Simulation summary

According to PBEsol, intermetallic Cd2PtZn (P4/mmm) ((001) in-plane biaxial strain of -2.4%) has a density of states within about 0.2 eV of the Fermi level of 0.345 states/eV per atom, a mean Fermi velocity of 9.606 10⁵ m/s and a mean in-plane stress, positive in tension of -2.723 GPa.
According to PBEsol, δ′-NbN (P63/mmc) has a density of states within about 0.2 eV of the Fermi level of 0.202 states/eV per atom, a mean Fermi velocity of 4.745 10⁵ m/s and an energy relative to the rocksalt structure of -154.7 meV/atom.
According to LDA, intermetallic AgIn2 (I4/mmm) (pressure: 1 GPa) has a density of states within about 0.2 eV of the Fermi level of 0.384 states/eV per atom and a mean Fermi velocity of 12.14 10⁵ m/s.
According to WC, tin (Sn) (Pm-3m) has a density of states within about 0.2 eV of the Fermi level of 0.599 states/eV per atom, a mean Fermi velocity of 13.26 10⁵ m/s, a shear modulus (Hill average) of 14.19 GPa, a Young's modulus (Hill average) of 39.21 GPa, an elastic constant C11 of 127.0 GPa and an elastic constant C12 of 19.64 GPa. In the lab, Sn (I41/amd) shows a shear modulus of 18.4 GPa (cast) and a Young's modulus of 44.3 GPa (298 K, commercially pure).
According to PW91, MoAg (Pm-3m) has a density of states within about 0.2 eV of the Fermi level of 1.400 states/eV per atom and an energy relative to the Cmmm structure of 459.9 meV/atom.
According to r2SCAN, zirconium monoarsenide (ZrAs) (Fm-3m) has a density of states within about 0.2 eV of the Fermi level of 0.501 states/eV per atom and a mean Fermi velocity of 7.421 10⁵ m/s.
According to PBE, intermetallic La2CoNi (R3m) has a density of states within about 0.2 eV of the Fermi level of 1.225 states/eV per atom.
According to PW91, fluorite HfH2 (Fm-3m) (remark: doubtful: the average over energy may be far from the value at the Fermi level itself, and can even change the other way) has a density of states within about 0.2 eV of the Fermi level of 0.415 states/eV per atom.
At the SCAN level, intermetallic AuPd4 (R-3m) (at the lattice parameters of AuAg4) shows a density of states within about 0.2 eV of the Fermi level of 1.740 states/eV per atom.
At the r2SCAN level, lead mercury tin telluride (Pb2HgSn2Te5) (P4mm) ((001) in-plane biaxial strain of +1%) (remark: doubtful: the k-mesh, or the interpolation on it, may be too coarse) shows a density of states within about 0.2 eV of the Fermi level of 0.285 states/eV per atom, an energy relative to the unstrained cell of 2.107 meV/atom and a mean in-plane stress, positive in tension of 1.058 GPa.
According to PBEsol, GdRu2Ge2 (I4/mmm) (-1% biaxial strain in the (001) plane) has a density of states within about 0.2 eV of the Fermi level of 0.609 states/eV per atom, a spin polarisation near the Fermi level of -7.14 %, a largest spin moment on one atom of 6.803 μB, an energy relative to the unstrained cell of 2.463 meV/atom and a mean in-plane stress, positive in tension of -2.005 GPa.
According to PBE, intermetallic PtNiAl2 (P4/mmm) (shear strain of +1.12% between the [010] and [001] directions) has a density of states within about 0.2 eV of the Fermi level of 0.383 states/eV per atom and a mean Fermi velocity of 7.550 10⁵ m/s.
According to LDA, VWO5 (Amm2) has a density of states within about 0.2 eV of the Fermi level of 0.407 states/eV per atom, a spin polarisation near the Fermi level of 62.57 % and a largest spin moment on one atom of 0.529 μB.
At the PBE level, lead strontium ruthenium oxide (PbSrRu2O6) (Imm2) (at the lattice parameters of BaSrRu2O6) shows a density of states within about 0.2 eV of the Fermi level of 0.450 states/eV per atom, a spin polarisation near the Fermi level of -45.67 % and a largest spin moment on one atom of 1.333 μB.
At the vdW-DF-cx level, ordered W0.5Mo0.5CoAl2 (Pmm2) (+1% biaxial strain parallel to (001), zero out-of-plane strain) (remark: not the ground state) shows a density of states within about 0.2 eV of the Fermi level of 0.855 states/eV per atom, a spin polarisation near the Fermi level of 4.74 % and a largest spin moment on one atom of 0.740 μB.
At the LDA (VWN) level, CrB-type strontium monosilicide ((100) in-plane biaxial strain of -1.2%) shows a density of states within about 0.2 eV of the Fermi level of 0.387 states/eV per atom.
According to LDA, TlGaSeTe (P4mm) has a density of states within about 0.2 eV of the Fermi level of 0.408 states/eV per atom and a mean Fermi velocity of 6.471 10⁵ m/s.
At the RPBE level, an atomically thin sheet of nickel(II) telluride (NiTe) shows a density of states within about 0.2 eV of the Fermi level of 0.924 states/eV per atom.
According to PBE, ordered PbGe0.5Si2.5 (Cm) (-3% [010] uniaxial strain, lateral dimensions fixed) has a density of states within about 0.2 eV of the Fermi level of 0.092 states/eV per atom.
According to PBE, intermetallic NbMoPt2 (Pm) ((001) in-plane biaxial strain of +2%) has a density of states within about 0.2 eV of the Fermi level of 0.911 states/eV per atom.
According to PBE, intermetallic WNiAl2 (Fm-3m) (at the lattice parameters of NbNiAl2) has a density of states within about 0.2 eV of the Fermi level of 0.878 states/eV per atom, a mean Fermi velocity of 3.468 10⁵ m/s and a largest spin moment on one atom of 0.028 μB.
At the optB88-vdW level, platinum zinc antimonide (Pt3Zn3Sb2) (Pmm2) (pressure: 4 GPa) shows a density of states within about 0.2 eV of the Fermi level of 0.389 states/eV per atom.
At the revPBE level, rock-salt titanium nitride shows a density of states within about 0.2 eV of the Fermi level of 0.408 states/eV per atom and a mean Fermi velocity of 7.241 10⁵ m/s.
According to WC, magnesium copper oxide (Mg2CuO3) (Immm) has a density of states within about 0.2 eV of the Fermi level of 0.532 states/eV per atom, a spin polarisation near the Fermi level of -53.61 % and a largest spin moment on one atom of 0.460 μB.